Computed values

crystal & symmetry & system & theory & remark & result \\
\hline
orthorhombic Cu$_{2}$CaO$_{3}$ & #59 & ε$_{biax}$ = -0.5% in the (001) plane & MGGAC & - & calculated band gap 0.00 eV \\
triclinic Ag$_{4}$SiGeS$_{6}$ & #1 & - & DFT-r2SCAN & - & atomic volume 21.6 Å3/atom \\
Ru3Co2Al5 & R-3m & at 6 GPa & LAK & - & D(E) averaged from about 0.2 eV below to about 0.2 eV above E$_{F}$ 0.442 states/eV per atom \\
cubic CuPdPtV & #216 & - & DFT-PBEsol & - & formation enthalpy -0.21 eV/atom \\
Ta4W5 & P-3m1 & - & DFT-PBEsol & - & D(E) averaged from about 0.2 eV below to about 0.2 eV above E$_{F}$ 0.606 states/eV per atom \\
monoclinic TaV$_{2}$C$_{2}$ & #15 & - & DFT-HSE06 & - & calculated band gap 0.00 eV \\
orthorhombic TlK$_{2}$PO$_{4}$ & #44 & ε$_{biax}$ = +0.75% in the (001) plane & HSE06+BSE & - & lowest direct exciton binding energy 0.984 eV; photon energy of the first optically allowed exciton resonance 4.085 eV; 589 nm refractive index with excitonic contributions included 1.931 \\
trigonal GaIn$_{7}$Se$_{4}$S$_{4}$ & #156 & ε$_{biax}$ = -1.5% in the (0001) plane & r2SCAN+D3(BJ) & - & directionally averaged hole effective mass (harmonic mean) 0.375 mₑ; ΔE vs. the undeformed cell 3.902 meV per atom; average in-plane stress (σ$_{xx}$ + σ$_{yy}$)/2 (tensile > 0) -1.520 GPa \\
trigonal PtAgKF$_{6}$ & #149 & ε$_{biax}$ = +1% in the (0001) plane & PET-OMat-S (machine-learned potential) & - & ΔE vs. the undeformed cell 0.543 meV per atom; average in-plane stress (σ$_{xx}$ + σ$_{yy}$)/2 (tensile > 0) 0.471 GPa \\
AgIn3P2Se2 & P-4m2 & - & M06-SX & - & calculated band gap 1.05 eV \\
Ca2AsI & P3m1 & +3.38% shear strain between [0001] and [1-100] & r2SCAN+SOC & - & calculated band gap 2.20 eV \\
RbYIn2Br6 & R3 & -1.6% biaxial strain in the (10-10) plane & optB88-vdW & - & calculated E$_{g}$^dir 3.361 eV \\
tetragonal CuAg$_{3}$S$_{2}$ & #88 & - & DFT-HSE06 & doubtful & directionally averaged hole effective mass (harmonic mean) 0.683 mₑ \\
orthorhombic Pb$_{2}$Cd$_{3}$Se$_{5}$ & #44 & - & PET-OMAD-S (machine-learned potential) & - & formation enthalpy -0.44 eV/atom \\
tetragonal NiCaO$_{2}$ & #123 & at a pressure of 4 GPa & DFT-HSE06 & doubtful & calculated E$_{g}$^dir 2.539 eV \\
thiospinel nickel cobalt sulphide & - & - & DFT-r2SCAN & - & atomic volume 14.3 Å3/atom \\